Calculated properties

Ti2Ta2Ru2Co3Ni3 (R3m) by r2SCAN -> ΔE_f -0.2 eV/atom
PtIn2SnO6 (R3) by PBEsol (remark: doubtful: the average over energy may be far from the value at the Fermi level itself, and can even change the other way) -> electronic DOS in a window of about ±0.2 eV centered on the Fermi energy 0.174 states/eV per atom
ordered Mg0.25Cd0.5Hg0.25Te (P3m1) by HSE06 -> mean atomic volume 35 Å³/atom
CNH6F (R3m) by HSE06+D3 -> mean atomic volume 8 Å³/atom
SrLi2Y3S6 (C2/m) by HSE06 -> electronic DOS in a window of about ±0.4 eV centered on the Fermi energy 0.210 states/eV per atom, VRH shear modulus G 36.21 GPa, Young's modulus E in the Hill approximation 89.81 GPa, Poisson's ratio ν_H in the Hill approximation 0.240, longitudinal sound speed in the polycrystalline material 5.453 km s⁻¹, v_t (polycrystal) 3.189 km s⁻¹
Cd2GeSe4 (Aem2) by PET-OMAD-S (machine-learned potential) -> VRH shear modulus G 15.58 GPa, Young's modulus E in the Hill approximation 40.79 GPa, maximum phonon frequency at Γ (simulation cell) 275.4 cm^-1, energy difference ΔE with respect to the I-4 ordered configuration 55.01 meV per atom, Poisson's ratio ν_H in the Hill approximation 0.309, longitudinal sound speed in the polycrystalline material 3.174 km s⁻¹
CrNbF6 (P4/mmm), spins ferromagnetic by PBEsol -> ΔE_f -2.6 eV/atom
Ba2CoNiN2 (Pmmm) by PBEsol -> electronic DOS in a window of about ±0.4 eV centered on the Fermi energy 0.585 states/eV per atom, highest spin moment of any atom 0.787 μB
ordered Nb0.5Ta0.5TiO4 (C222) by LAK -> calculated VBM–CBM gap 0.0 eV
Ta5Ti3 (Im-3m) by EAM (force field) (remark: without LO-TO splitting) -> top zone-centre optical mode 243 cm^-1
Sn3ZnO4 (Amm2) by rVV10 -> mean atomic volume 18 Å³/atom
CsKAu2Cl8 (C2), +4.5% shear strain between [010] and [001] by PBEsol -> strain-induced change in total energy 1.226 meV per atom, τ_shear 0.296 GPa
CaSnCd2O4 (P1) by r2SCAN -> average electron effective mass 0.75 mₑ
In4SiO8 (C2/m) by LAK (remark: doubtful: it includes the strain energy of another functional's geometry) -> ΔE_f -2.0 eV/atom
palmierite-type Sr3V2O8, +3% biaxial strain in the (0001) plane by CHGNet 0.3.0 (machine-learned potential) -> strain-induced change in total energy 6.203 meV per atom, mean in-plane stress σ_∥ (positive = tensile) 2.069 GPa
Ca3PSb (Pmmn) by WC -> median optical excitation energy 2.964 eV
CrMnAs2 (Pmn21), -0.5% biaxial strain in the (100) plane by PBEsol -> calculated VBM–CBM gap 0.0 eV
YNiSn2 (Cmcm) by SG4 -> calculated VBM–CBM gap 0.0 eV
WHf2O6 (C2) by PBEsol -> density 5.240 g/cm3, mean nearest-neighbour distance 1.893 angstrom, cell parameter a 10.62 angstrom, lattice parameter b 5.381 angstrom, c lattice constant 7.063 angstrom, interaxial angle β in the conventional cell 90.28 degrees
MnCu3Te2Se2 (Cmm2) by HSE06 -> calculated VBM–CBM gap 0.0 eV
CoAgAl6 (R3m) by SevenNet-0 (machine-learned potential) -> ΔE_f 0.0 eV/atom
CaPtSn (P213), on the lattice of SrPtSn by r2SCAN -> mean nearest-neighbour distance 2.760 angstrom, mean bond length between the Ca site and its 4 nearest neighbours 3.170 angstrom
Sc2GeO5 (C2/c), -2% uniaxial strain along [010] by r2SCAN (remark: doubtful) -> directionally averaged hole effective mass (harmonic mean) 2.955 mₑ
CsSn2Br5 (I4/mcm), -3% uniaxial strain along [110] by r2SCAN (remark: doubtful) -> directionally averaged hole effective mass (harmonic mean) 1.923 mₑ